Simulation summary

Calculations on InGa3P3Sb (P3m1) with AM05 yield a lowest optical phonon at the zone centre (negative if imaginary) of 43.71 cm⁻¹.
Calculations on Ag2AlBSe4 (I-4) with mBEEF yield an electron effective mass of 0.17 m_e.
With PBEsol, we obtain for TiCu2Al (P2/m) (remark: without LO-TO splitting) a highest zone-center phonon of 358 cm-1.
Calculations on Rh1 W1 (Pmma, No. 51) with r²SCAN+D3(BJ) yield a density of states within about 0.2 eV of the Fermi level of 0.709 states/eV per atom and a mean Fermi velocity of 5.246 10⁵ m/s.